Simulation summary

Calculations on an isolated slab with 5 metal-atom layers built from bulk Fm-3m HfO₂ in the (111) orientation (after adsorption of 4 H₂O per 44 Å² on each of the two surfaces) with r2SCAN+rVV10 (remark: not checked against measurements; the film left that phase as it relaxed, and what it became depends on the search; some molecules are loosely bound and turn easily; sensitive to the arrangement of H) yield an average M–O_3c bond length at the lower-vacuum-level surface of 2.11 Å, an average Bader charge of 3-fold cation-coordinated oxygen at the lower-vacuum-level surface of -1.32 e, an average M–O_4c bond length at the lower-vacuum-level surface of 2.18 Å, an average Bader charge of 4-fold cation-coordinated oxygen at the lower-vacuum-level surface of -1.34 e, an avg. bond length of OH bound to 1 cation (lower-E_vac face) of 2.14 Å and an average net Bader charge of OH with 1 cation neighbor at the lower-vacuum-level surface of -0.69 e.